Q: What does PET-OMat-S (machine-learned potential) give for MgZn₅Se₂Te₄ (No. 156)?
A: The Voigt–Reuss–Hill shear modulus is 19.62 GPa, the Young's modulus E in the Hill approximation is 51.16 GPa, the C11 is 70.21 GPa, the C12 is 32.60 GPa, the C13 is 24.53 GPa and the C33 is 87.43 GPa.

Task: estimate the LAK result for LaCu₂Ga (No. 166).
Answer: calculated Eg 0.0 eV

Q: What does r2SCAN meta-GGA give for Cu₃FeS₄ (No. 121)?
A: The average DOS within approximately ±0.2 eV of the Fermi level is 0.488 states/eV per atom, the spin polarisation in the vicinity of the Fermi level is 65.67 % and the largest on-site spin moment is 3.369 μB.

Task: estimate the r²SCAN+D3(BJ) result for NbW₃Se₇Te (No. 156) (+3% strain applied along the [11̄00] axis).
Answer: atomic volume 22 Å^3/atom